Computed values

With EAM (force field), we obtain for CoAg (#166) (at a pressure of 2 GPa) a volume of 14.1 Å³ per atom.